Calculated properties

With LDA, we obtain for (Ga, H) co-doped rutile TiO<sub>2</sub> (1 Ti-site Ga and 1 interstitial H in 16 f.u.) (lowest arrangement found, stress-free, space group P1, the ideal rutile cell's axes a ≤ b, single domain at 0 K and fixed strain) (remark: the same calculation in r2SCAN+rVV10 missed its lab check; the rutile cell can't hold a distortion that may lower it; functionals disagree over twofold along one direction; undoped rutile TiO2 comes out much too soft) an average static dielectric constant of 158, an ε<sub>s</sub> along a of 108, a static relative permittivity along the b axis of 135 and a static dielectric constant along c of 231.
With HSE06, we obtain for a vacancy of Ga in beta-Ga2O3 in C2/m (charge -2, spin 1/2, on the Ga site with 4 O at a mean 1.84 Å, about Cs symmetry, nucleus: Ga with 6 O at 1.87 to 2.21 Å, part of the defect, 6.55 Å from the atom with the most spin) (remark: the state is in doubt; the isotropic part lacks core polarization) a ⁶⁹Ga isotropic hyperfine coupling of -0.58 MHz and an anisotropic part (A∥ − a<sub>iso</sub>)/2 of the ⁶⁹Ga hyperfine interaction of 0.07 MHz.
Calculations on an In atom (bonded to 6 O; 3.74 Å from the defect) at an O vacancy holding one H (charge -1; as H on metal; the missing O was bonded to 3 In; nearest metals In at 1.8 Å, In at 1.9 Å, In at 2.1 Å, Ga at 3.5 Å and In at 3.7 Å) in amorphous In-Ga-Zn-O (In:Ga:Zn = 3:1:1) with r2SCAN (remark: not checked against measurements; a learned potential made the glass; it may ionize in a larger cell; metals trap two of the electrons, and in HSE06 such forms are almost never as stable as charge +1; without the cell's charged background, about 0.2 eV higher per unit of positive charge; with the core hole its sign may differ) yield a ΔE<sub>B</sub>(In 1s, initial state) with respect to the pristine-film In average of 0.01 eV and a defect-induced initial-state shift in the In 1s binding energy of the same atom of 0.03 eV.
With LAK with a full core hole on r2SCAN geometries, we obtain for an O atom (neighbours Ga at 1.85 Å (which has 5 O), Ga at 1.86 Å (4 O), Zn at 2.11 Å (5 O)) in a-InGaZnO<sub>4</sub> (defect-free, quenched sample 3, 1 eV broadening, energy scale calibrated to ZnO's measured peak) (remark: such values missed their lab check; a learned potential made the glass) a rising-edge energy at 0.25 Mb in the O K-edge absorption spectrum of 532.18 eV, an O K-edge absorption centroid position in the 528–548 eV window of 538.33 eV, a position of the 1st of 2 absorption peaks at the O K edge of 534.5 eV and an O K-edge NEXAFS peak energy (2nd peak out of 2) of 537.1 eV.
Calculations on the Si vacancy (V<sub>Si</sub>) in zircon (O<sub>4</sub>SiZr) (in its lowest form at each charge) with HSE06 (remark: a doubtful state; the supercell may bias an open shell's anisotropy; not checked against measurements) yield a defect level E(-1/-4) − E<sub>v</sub>, hydrostatic strain with ΔV/V₀ = -1.5% of 3.043 eV, a defect level E(-1/-4) − E<sub>v</sub>, hydrostatic strain with ΔV/V₀ = +1.5% of 2.897 eV, an ε(-1/-4) − E<sub>VBM</sub> at -2% biaxial (001) strain of 3.018 eV, an ε(-1/-4) − E<sub>VBM</sub> at +2% biaxial (001) strain of 2.915 eV, a thermodynamic transition level (-1/-4) relative to the valence band maximum, uniaxial stress along [100] giving -1% strain, energetically preferred orientation of 2.983 eV and a thermodynamic transition level (-1/-4) relative to the valence band maximum, uniaxial stress along [100] giving +1% strain, energetically preferred orientation of 2.961 eV.
Calculations on wurtzite AlN co-doped with Ca (16.7% of cation sites) and Zr (16.7% of cation sites) ((0001) film at -3% biaxial strain, one quasi-random Al32Ca8Zr8N48 cell, single domain) with PBEsol (remark: not checked against measurements) yield a piezoelectric stress coefficient e<sub>33</sub> of 1.15 C/m², a piezoelectric stress coefficient e<sub>31</sub> of -0.90 C/m², a piezoelectric stress coefficient e<sub>15</sub> of -0.62 C/m² and an e<sub>31</sub>,eff of a substrate-clamped thin film of -1.42 C/m².
Calculations on SiI<sub>2</sub>CH<sub>2</sub>CHCH<sub>2</sub>* → CH<sub>2</sub>CHCH<sub>2</sub>* + SiI<sub>2</sub>* on Si-terminated PtSi(011) (b < a < c) with optB88-vdW//rev-vdW-DF2 (remark: the same calculation in rev-vdW-DF2 missed its lab check; a lower path, on which other bonds change too, may exist) yield a forward barrier E<sub>a</sub>,fwd, referenced to the adsorbed reactant of 1.26 eV.
With PBE0-D3(BJ)/SMD//B3LYP-D4 with no outer waters, we obtain for the aqueous conversion of [FeCl(OH)(H2O)4]⁺ (octahedral, sextet) to [FeCl(OH)(H2O)3]⁺ (trigonal bipyramidal, sextet) (balanced by liquid water) (remark: not checked against measurements) a standard-state Gibbs free energy change (25 °C) of 8.5 kJ/mol.
Calculations on the gas-phase reaction [ZnH(OtBu)]2 → 2 ZnH(OtBu) with ωB97M(2)//PBE0-D3(BJ) (remark: not checked against measurements) yield a ΔH<sub>diss</sub> at 298 K of 171.5 kJ/mol.
Calculations on the reaction O-H* + Hf(NMe2)4 → O-Hf(NMe2)3* + HNMe2 (Hf(NMe2)4 = tetrakis(dimethylamido)hafnium) at a full inhibitor layer of bis(dimethylamino)dimethylsilane (bound by SiMe2(NMe2)2 + H* → SiC4H12N* + C2H7N; 3.1 per nm²), less one molecule per cell, on a-Ta<sub>2</sub>O<sub>5</sub> slab with 4.7 surface OH per nm² (1.27 nm² cell) with rev-vdW-DF2//r2SCAN+rVV10 (remark: not checked against measurements; one patch of a glass that a learned potential made; the slab has a lower form) yield an energy change of reaction from isolated reactants to adsorbed products of -1.02 eV and a net reaction energy with reactants and products at infinite separation of -0.96 eV.
With r2SCAN + Landauer transport, we obtain for B at the symmetric Σ9 (221)[1-10] tilt GB in Cu (fcc) (interstitial, 1.3 solute atoms per nm²) (remark: this method missed its lab check on pure metals' clean boundaries; may not be converged) an additional specific resistance due to the solute of 0.012 fΩ m², an AR of 0.261 fΩ m², an average reflection probability R of 23.0 % and a Landauer conductance per unit area of 0.8780 ×10¹⁵ S/m².
Calculations on the decomposition of adsorbed Ni(CH<sub>3</sub>NC(CH<sub>2</sub>)NCH<sub>3</sub>) to an adsorbed Ni atom and adsorbed CH<sub>3</sub>NC(CH<sub>2</sub>)NCH<sub>3</sub> on the Si-terminated (111) surface of NiSi<sub>2</sub> with r2SCAN+rVV10//rev-vdW-DF2 (remark: the same calculation in rev-vdW-DF2 missed its lab check) yield a forward barrier E<sub>a</sub>,fwd, referenced to the adsorbed reactant of 0.92 eV.
With transition-state theory on rev-vdW-DF2//r2SCAN+rVV10, we obtain for the reaction FC6H4NH2 → FC6H4NH2* (which only swaps a proton with the surface) on a-HfO<sub>2</sub> slab with 6.7 surface OH per nm² (1.19 nm² cell, gas at 10 Pa) (remark: this method missed its lab check on sticking probabilities; a lower path may exist; one patch of a glass that a learned potential made; other bonds change too; the product can fall back, so it assumes a further step that takes 1 s; the saddle may be that of another motion; the step only swaps a proton, and leaves the molecule whole) a base-10 logarithm of the per-site net rate in s⁻¹ at 150 °C, assuming no competing reactions of -1.8, a base-10 logarithm of the per-site net rate in s⁻¹ at 250 °C, assuming no competing reactions of -3.7, a base-10 logarithm of the per-site net rate in s⁻¹ at 350 °C, assuming no competing reactions of -5.4 and a base-10 logarithm of the per-site net rate in s⁻¹ at 450 °C, assuming no competing reactions of -6.6.
With ωB97M-V//ωB97X-D3(BJ), we obtain for the gas-phase dissociation NEtMe2 → NMe2 + C2H5 (parent molecule: ethyldimethylamine) (remark: not checked against measurements) a bond dissociation energy D_0 of 3.25 eV.
Calculations on charge-compensated Sc-doped tetragonal ZrO<sub>2</sub> (P42/nmc) with Sc on 6.25% of cation sites and vacancies on 1.56% of O sites (clamped to the polar phase's (111) plane at +3% biaxial strain, in its own lowest orientation, one quasi-random Zr30Sc2O63 cell) with r2SCAN+rVV10 (remark: the tetragonal cell is distorted, and is tetragonal only on average) yield a Bader charge of Sc (average) of 2.11 e, a Bader charge of Zr (average) of 2.69 e and a Bader charge of O (average) of -1.35 e.
Calculations on the gas-phase ion-pair formation e⁻ + Mo(NtBu)F2 → MoF2⁻ + NtBu⁺ (rearranged) + e⁻ with ωB97M-V//ωB97X-D3(BJ) (remark: not checked against measurements; a ground state's spin is unsure) yield an E<sub>th</sub> (thermochemical, 0 K) of 9.49 eV.
With r2SCAN with half a core hole, we obtain for an O atom (neighbours In at 2.23 Å (which has 6 O), In at 2.24 Å (6 O), In at 2.25 Å (6 O)) in a-In<sub>2</sub>O<sub>3</sub> (defect-free, quenched sample 4, 1 eV broadening, energy scale calibrated to ZnO's measured peak) (remark: such values missed their lab check; a learned potential made the glass) a rising-edge energy at 0.25 Mb in the O K-edge absorption spectrum of 530.72 eV, an O K-edge absorption centroid position in the 528–548 eV window of 537.58 eV, a position of the 1st of 3 absorption peaks at the O K edge of 532.5 eV, an O K-edge NEXAFS peak energy (2nd peak out of 3) of 538.3 eV and an energy position of peak 3 of 3 in the O K-edge absorption spectrum of 544.2 eV.
Calculations on the Σ73 (830)[001] symmetric tilt grain boundary in fcc Rh with LAK + Landauer transport (remark: the same calculation in r2SCAN missed its lab check) yield an AR of 0.477 fΩ m², an average reflection probability R of 53.2 % and a Landauer conductance per unit area of 1.115 ×10¹⁵ S/m².
With TASK on r2SCAN geometries, we obtain for Si<sub>3</sub>Ge (space group P-4m2) with 4.17% of the Si atoms replaced by B (1.5×10²¹ cm⁻³) (ordered alloy, periodic array of neutral dopants, site beside 4 Si, at the undoped r2SCAN lattice, site symmetry -42m, no spin-orbit coupling) (remark: the same calculation in HSE06 missed its lab check; another form is close in energy, and other methods may prefer it) a calculated doping-induced change in the separation of the host-like conduction and valence band edges of -0.109 eV.
Calculations on the reaction HfCp(NMe2)3 → Hf(C5H5)(NMe2)2* + NMe2* (HfCp(NMe2)3 = (cyclopentadienyl)tris(dimethylamido)hafnium) at a full inhibitor layer of isopropanol (bound by iPrOH → C3H7O* + ½ H2; 3.8 per nm²) on pristine Ru(0001) (1.57 nm² cell, gas at 10 Pa) with transition-state theory on rev-vdW-DF2//r2SCAN+rVV10 (remark: not checked against measurements; from a constrained structure, not a true saddle; the inhibitors move aside, over an unknown barrier; with estimated vibrations) yield a log10 of the surface reaction rate constant relative to the adsorbed state, k in s⁻¹, T = 250 °C of -16.7.
With RPBE on rescaled rev-vdW-DF2 geometries, we obtain for interstitial fluorine just below the iridium (111) surface (the most weakly bound atom of an adsorbed layer of 10.3 F atoms/nm² (6 per cell), with the others left on the surface, most stable site 2.15 to 4.3 Å deep) (remark: the same calculation in rev-vdW-DF2 missed its lab check on pure metals) an E<sub>rel</sub> with respect to F_ads of 6.12 eV.
Calculations on a freestanding ZnO thin film with (11-20) orientation and 10 cation layers derived from the wurtzite structure (P63mc) (with 1 NH3 taken up on each face per 29 Å² cell) with r2SCAN+rVV10 (remark: not checked against measurements) yield a polar displacement in the middle of the film as a fraction of the bulk value, along the bulk displacement direction of 100 %, an in-plane cation–anion polar displacement magnitude δ<sub>∥</sub> at the film center of 0.624 Å and a magnitude of the out-of-plane cation–anion polar displacement at the film center of 0.000 Å.
Calculations on the reaction Hf(NO3)4 → HfN4O12* (with its ring open) on pristine Co(0001) (0.84 nm² cell) with rev-vdW-DF2//r2SCAN+rVV10 (remark: r2SCAN+rVV10 missed its lab check on barriers; a lower path may exist; a lower, reacted state exists) yield a transition-state energy relative to the adsorbed state of 0.00 eV.
With r2SCAN+rVV10, we obtain for wurtzite AlN co-doped with Ca on 2.08% of cation sites and O on 2.08% of anion sites (stress-free, one quasi-random Al47CaN47O cell) a CN_eff(Al) of 4.0, a mean bond distance of Al to its bonded neighbours of 1.890 Å, a CN_eff(Ca) of 4.0, a mean bond distance of Ca to its bonded neighbours of 2.199 Å, a CN_eff(N) of 4.0 and a mean bond distance of N to its bonded neighbours of 1.891 Å.